Within r2SCAN, Cs2ZrB2O6 (space group R-3m, No. 166) is found to have a highest directional κL at 300 K (r2SCAN+vdW) of 3.1 W/(m K).
dehydroxylated pyrophyllite (Al2Si4O11) was studied in r2SCAN+D4, where its highest directional κL at 300 K (r2SCAN+vdW) equals 12.6 W/(m K).
Within r2SCAN+rVV10, alpha-GeSe is found to have a highest directional κL at 300 K (r2SCAN+vdW) of 8.9 W/(m K).
Within r2SCAN+D4, PtSeS (space group P3m1, No. 156) is found to have a highest directional κL at 300 K (r2SCAN+vdW) of 85.8 W/(m K).
AlGa2Te3 (space group C2/m, No. 12) was studied in r2SCAN+D4, where its highest directional κL at 300 K (r2SCAN+vdW) equals 11.4 W/(m K).
Within r2SCAN+rVV10, GaSiS3 (space group P-31m, No. 162) is found to have a highest directional κL at 300 K (r2SCAN+vdW) of 4.4 W/(m K).
ZnNaAs (space group P4/nmm, No. 129) was studied in r2SCAN, where its highest directional κL at 300 K (r2SCAN+vdW) equals 3.09 W/(m K).
Within r2SCAN+rVV10, GaSbS4 (space group P2/m, No. 10) is found to have a highest directional κL at 300 K (r2SCAN+vdW) of 8.4 W/(m K).
Ge2Te3 (space group R-3m) (temperature: 300) was studied in r2SCAN+rVV10 (remark: without scattering by electrons; metallic, and in good metals electrons carry most of the heat; the lattice part leaves out scattering by electrons, so may be too high), where its highest directional κL at 300 K (r2SCAN+vdW) equals 2.5 W/(m K), its average lattice thermal conductivity κL at 300 K without isotope scattering (Boltzmann transport equation, r2SCAN) equals 1.90 W/(m K), its lattice thermal conductivity κa at 300 K from r2SCAN BTE calculations equals 2.48 W/(m K), its b-axis lattice thermal conductivity at 300 K from the Boltzmann transport equation with r2SCAN equals 2.48 W/(m K) and its phonon thermal conductivity along the c axis at 300 K from r2SCAN Boltzmann transport calculations equals 0.67 W/(m K).
Within r2SCAN+D4, 1T-ZrS2 is found to have a highest directional κL at 300 K (r2SCAN+vdW) of 16.8 W/(m K).
ZrS3 (space group P21/m, No. 11) was studied in r2SCAN+D4, where its highest directional κL at 300 K (r2SCAN+vdW) equals 23.4 W/(m K).
AlSiS (space group R-3m, No. 166) was studied in r2SCAN+D4, where its highest directional κL at 300 K (r2SCAN+vdW) equals 43.5 W/(m K).
Within r2SCAN+D4, GaGeTe (space group R-3m, No. 166) is found to have a highest directional κL at 300 K (r2SCAN+vdW) of 20.6 W/(m K).
Within r2SCAN+rVV10, Ga2Mg2S5 (space group P-3m1, No. 164) is found to have a highest directional κL at 300 K (r2SCAN+vdW) of 14.1 W/(m K).
Within r2SCAN+D4, MoO2Br2 (space group Cc, No. 9) is found to have a highest directional κL at 300 K (r2SCAN+vdW) of 3.3 W/(m K).
ilmenite-type SnCaO3 was studied in r2SCAN, where its highest directional κL at 300 K (r2SCAN+vdW) equals 13.84 W/(m K).
Within r2SCAN+D4, HfS3 (space group P21/m) is found to have a highest directional κL at 300 K (r2SCAN+vdW) of 25.1 W/(m K).
Within r2SCAN+rVV10, 2H-WTe2 is found to have a highest directional κL at 300 K (r2SCAN+vdW) of 26.1 W/(m K).
Within r2SCAN+rVV10, ZrTeS (space group P-3m1, No. 164) (temperature: 300) (remark: without scattering by electrons; metallic, and in good metals electrons carry most of the heat; the lattice part leaves out scattering by electrons, so may be too high) is found to have a highest directional κL at 300 K (r2SCAN+vdW) of 10.7 W/(m K), an average lattice thermal conductivity κL at 300 K without isotope scattering (Boltzmann transport equation, r2SCAN) of 7.61 W/(m K), a lattice thermal conductivity κa at 300 K from r2SCAN BTE calculations of 10.71 W/(m K), a b-axis lattice thermal conductivity at 300 K from the Boltzmann transport equation with r2SCAN of 10.71 W/(m K) and a phonon thermal conductivity along the c axis at 300 K from r2SCAN Boltzmann transport calculations of 0.99 W/(m K).